Simulation summary

Compound & System & Functional & Remark & Result \\
\hline
InGaZnO4 in the amorphous phase & Ga atom (bonded to 4 O; 2.75 Å from the defect) at an O vacancy holding one H (charge +1; as H on metal; the missing O was bonded to 1 In, 1 Ga and 1 Zn; nearest metals Zn at 2.0 Å, Ga at 2.0 Å, In at 2.5 Å, Ga at 2.7 Å and Ga at 3.1 Å) & LAK on r²SCAN geometries & such values missed their lab check; a learned potential made the glass & ⁷¹Ga quadrupole coupling constant (C_Q) -17.2 MHz \\
Ga2O3 in the amorphous phase & Ga atom (bonded to 5 O; 2.60 Å from the defect) at interstitial H (charge +1; as a hydroxyl; nearest metals Ga at 2.4 Å, Ga at 2.6 Å, Ga at 2.6 Å, Ga at 3.1 Å and Ga at 3.4 Å) & HSE06 on r²SCAN geometries & such values missed their lab check; a learned potential made the glass; includes a lasting rearrangement of the glass & ⁷¹Ga quadrupole coupling constant (C_Q) -21.8 MHz \\
amorphous indium gallium zinc oxide with an atomic ratio of In:Ga:Zn = 1:1:2 & Ga atom (bonded to 4 O; 3.84 Å from the defect) at an O vacancy (charge +2; the missing O was bonded to 2 In and 2 Zn; nearest metals Zn at 1.7 Å, In at 2.6 Å, Ga at 3.0 Å, Zn at 3.1 Å and Zn at 3.2 Å) & r2SCAN & such values missed their lab check; a learned potential made the glass; includes a lasting rearrangement of the glass & ⁷¹Ga quadrupole coupling constant (C_Q) -23.3 MHz; asymmetry parameter η of the electric field gradient tensor 0.65 \\
amorphous indium gallium zinc oxide with an atomic ratio of In:Ga:Zn = 1:2:1 & Ga atom (bonded to 4 O; 2.77 Å from the defect) at an O vacancy (charge +2; the missing O was bonded to 2 In and 1 Ga; nearest metals In at 2.4 Å, Ga at 2.6 Å, Ga at 2.8 Å, In at 3.0 Å and Ga at 3.2 Å) & HSE06 on r²SCAN geometries & such values missed their lab check; a learned potential made the glass & ⁷¹Ga quadrupole coupling constant (C_Q) 20.2 MHz \\
amorphous indium gallium zinc oxide with an atomic ratio of In:Ga:Zn = 1:3:2 & Ga atom (bonded to 5 O; 3.83 Å from the defect) at interstitial H (charge -1; as H on metal; nearest metals Zn at 1.9 Å, In at 1.9 Å, Ga at 2.6 Å, In at 2.8 Å and Zn at 2.8 Å) & LAK on r²SCAN geometries & such values missed their lab check; a learned potential made the glass; usually not the lowest form at this charge; includes a lasting rearrangement of the glass; the sign means little, as η is near 1 & ⁷¹Ga quadrupole coupling constant (C_Q) 20.2 MHz \\
amorphous GaZnO_x (Ga/Zn = 1/1) & Ga atom (with a share of the trapped electrons; neighbours O at 1.83, 1.85 and 1.92 Å; nearest metal Zn at 2.51 Å; 1.6 Å from the defect) at an O vacancy holding one H (charge -1; as H on metal; the missing O was bonded to 2 Ga and 2 Zn; nearest metals Ga at 1.5 Å, Ga at 1.6 Å, Zn at 1.9 Å, Zn at 2.4 Å and Zn at 2.9 Å) & LAK on r²SCAN geometries & such values missed their lab check; a learned potential made the glass; metals trap two of the electrons, and in HSE06 such forms are almost never as stable as charge +1 & ⁷¹Ga quadrupole coupling constant (C_Q) 19.1 MHz; asymmetry parameter η of the electric field gradient tensor 0.50 \\
amorphous indium gallium zinc oxide with an atomic ratio of In:Ga:Zn = 5:1:6 & Ga atom (bonded to 4 O; 3.15 Å from the defect) at interstitial H (charge -1; as H on metal; nearest metals In at 1.9 Å, Zn at 1.9 Å, Zn at 2.4 Å, In at 2.5 Å and Ga at 3.2 Å) & LAK on r²SCAN geometries & such values missed their lab check; a learned potential made the glass; usually not the lowest form at this charge & ⁷¹Ga quadrupole coupling constant (C_Q) -18.3 MHz \\
amorphous GaZnO_x (Ga/Zn = 5/1) & Ga atom (bonded to 5 O; 3.37 Å from the defect) at an O vacancy holding two H (charge +2; as one H on metal and a hydroxyl; the missing O was bonded to 2 Ga and 2 Zn; nearest metals Ga at 1.8 Å, Zn at 2.2 Å, Ga at 2.3 Å, Zn at 2.5 Å and Ga at 3.2 Å) & r2SCAN & such values missed their lab check; a learned potential made the glass & ⁷¹Ga quadrupole coupling constant (C_Q) -17.4 MHz; asymmetry parameter η of the electric field gradient tensor 0.29 \\